{"formula": "SiGe", "sg": "P3m1", "case": "(10-10) in-plane biaxial strain of -1%", "xc": "GFN1-xTB (tight binding)", "wavenumber of the lowest-lying optical phonon at the Brillouin zone centre (negative if imaginary) [cm⁻¹]": 53.41}
{"formula": "LiCu7O4", "sg": "P2/m", "xc": "MACE-MPA-0+D3(BJ) (machine-learned potential)", "wavenumber of the lowest-lying optical phonon at the Brillouin zone centre (negative if imaginary) [cm⁻¹]": 51.55}
{"formula": "SnCdSeTe", "sg": "R3m", "xc": "rVV10", "wavenumber of the lowest-lying optical phonon at the Brillouin zone centre (negative if imaginary) [cm⁻¹]": 46.16}
{"formula": "MgCdS2", "sg": "P3m1", "case": "uniaxial strain ∥ [1-100]: +1%", "xc": "PBE", "wavenumber of the lowest-lying optical phonon at the Brillouin zone centre (negative if imaginary) [cm⁻¹]": 64.48, "mean electronic dielectric constant ε_∞": 4.900, "long-wavelength refractive index n_∞ averaged over polarisation directions": 2.214}